r2SCAN+rVV10 run on β-Si3N4(10-10) surface with 4.5 NH2 groups and 4.5 NH groups per nm², etch step (*N)SiF3 + H2O(g) → *NH + SiF3(OH)(g) (H2O breaking the last Si-N back bond; once the site has reacted with 2 HF; the site also has a dative bond to *NH2), 1.32 nm² surface cell finished: Si-O distance at the transition state (a bond that the reaction forms) = 1.82 Å, N-H distance at the transition state (a bond that the reaction forms) = 1.52 Å, scissile O–H bond length in the transition structure = 1.09 angstrom, Si-N distance at the TS (shorter of the two bonds cleaved) = 1.88 angstrom, Si-N distance at the TS (longer of the two bonds cleaved) = 2.53 angstrom, TS imaginary frequency (lower bound) = 506 cm⁻¹
ωB97M-V/SMD//B3LYP-D4 run on Zr–N bond cleavage in Zr(OH)3-NHZr(OH)3 (a cluster model of an oxidized zirconium nitride surface) by H3PO4 in aqueous solution, 3 added explicit waters, c(etchant) = 1 mol/L, via initial addition of the new group to the metal (remark: this method missed its lab check; includes the metal's uptake of water; the metal may hold too few waters; forms with a further bridge, which can be much lower, were left out) finished: TS2 electronic energy (Zr-N bond breaks, vs. free reactants) = -230.5 kJ mol⁻¹
r2SCAN run on InAs [F-43m], pure shear stress on the (111) plane in the [1-10] direction finished: normal strain εn across the shear plane at γ = 21% = -0.1 %, normal strain εn across the shear plane at γ = 24.5% = -0.3 %, normal strain εn across the shear plane at γ = 28% = -0.6 %, normal strain εn across the shear plane at γ = 31.5% = -0.9 %, normal strain εn across the shear plane at γ = 35% = -1.3 %, normal strain εn across the shear plane at γ = 38.5% = -1.8 %
RPBE on rev-vdW-DF2 geometries run on Pb adatom on a free-standing 1H-NbS2 monolayer with a V_S2 column vacancy (top and bottom S of the same column missing) (remark: the same calculation in r2SCAN+rVV10 missed its lab check; a lower state that displaces an atom of the sheet isn't counted) finished: E_ads at the most favorable site, referenced to the isolated atom, positive for binding = 3.25 eV, relative energy of the deepest site (zero: adatom on pristine sheet) = 0.09 eV
TASK run on Si vacancy defect near the (001) Si/Si4O5N2 interface, Si side of interface 2, 0.6 Å in, 2×O + 2×Si bonding (remark: one site in one model; includes a wider rearrangement of the stack; the carrier is trapped on other atoms nearby; its rebonding leaves an atom further out short of a bond; the same calculation in HSE06 missed its lab check) finished: defect effective U parameter centered on charge state +1 = -0.86 eV
r2SCAN+rVV10 run on bare monoclinic HfO2(001), Cl atom (bonded to Cl, and to O and Hf of the surface) of intact adsorbed Cl2, coverage 0.95 per nm² (remark: the surface is metastable, as it has a lower form; partly dissociated, with a bond stretched by over 18%; at best metastable, as a reacted form is lower; a bond of the surface opens) finished: bond distance R(Cl–Cl) = 2.39 angstrom, adsorbate–surface Cl–O bond length = 1.89 angstrom, adsorbate–surface Cl–Hf bond length = 2.92 angstrom, height h above the top non-H atom of the adsorbate-free slab = 1.1 angstrom
HSE06 run on α-Al2O3 [R-3c], Ru_Al, charge -2, spin 1/2, about C1 symmetry, nucleus: O with 3 Al at 1.79 to 1.95 Å and 1 Ru at 2.14 Å, 2.14 Å from the atom with the most spin, mean of 2 alike (remark: this charge is never the stable one) finished: isotropic part of the ¹⁷O hyperfine tensor = -8.00 MHz, anisotropic ¹⁷O hyperfine coupling constant b (A∥ = a + 2b) = -1.55 MHz, ¹⁷O quadrupole coupling constant = 2.33 MHz, η_EFG = 0.48, Voronoi atomic spin population ρ = 0.005 electrons, site-projected net spin of s character (PAW sphere) = 0.001 electrons
PBEsol with a finer k-mesh on r2SCAN+rVV10 geometries run on a shorted capacitor of polar (Pca21) ZrO2 (111) between Ru(0001) electrodes, 6 cation planes thick, hcp Ru strained to fit the film, abrupt single-domain model, polarization counted from cubic fluorite, with 1/2 O removed and 1/2 N added for each outermost cation at its top interface, at the bottom electrode (remark: the same calculation in r2SCAN+rVV10 missed its lab check; includes any change in the interface's bonding) finished: change in electron barrier height on polarisation reversal (pointing away from the electrode minus towards it) = -0.23 eV
HSE06 run on near-interfacial V_O defect with one H atom added, a-SiO2 on a-InGaZnO4, 5.6 angstroms inside the SiO2 (amorphous) from interface 2 (remark: one site in one model; not checked against measurements) finished: Eb(H) referenced to H interstitial 4.1 Å inside a-SiO2, bound > 0, EF = EC of a-InGaZnO4 = -0.07 eV
ωB97M-V//ωB97X-D3(BJ) run on gas-phase ligand-exchange reaction VCl4 + SiH2Cl2 → VHCl3 + SiHCl3 finished: Eckart tunneling correction factor for the highest transition state at 100 °C = 1, Eckart tunneling correction factor for the highest transition state at 200 °C = 1, Eckart tunneling correction factor for the highest transition state at 300 °C = 1, Eckart tunneling correction factor for the highest transition state at 400 °C = 1
r2SCAN on HSE06 geometries run on HfZrO4 [Pc], F on O's site next to La on Hf's site, polar orthorhombic phase, Hf and Zr in alternate (001) planes, charge -1, spin 1/2, on the O site with 1 Hf and 2 Zr at a mean 2.11 Å, about C1 symmetry finished: total spin-up minus spin-down population of the F atoms = 0.01 electrons, total spin-up minus spin-down population of the Hf atoms = 0.16 electrons, total spin-up minus spin-down population of the La atoms = 0.00 electrons, total spin-up minus spin-down population of the O atoms = 0.31 electrons, total spin-up minus spin-down population of the Zr atoms = 0.52 electrons
HSE06 on r2SCAN+rVV10 geometries run on a bilayer of BiTeCl (Te-Bi-Cl from the bottom) on BiTeCl (Cl-Bi-Te from the bottom) in AcB CaB stacking, sites lettered from the bottom, anions in capitals (remark: not checked against measurements) finished: calculated energy band gap = 1.9 eV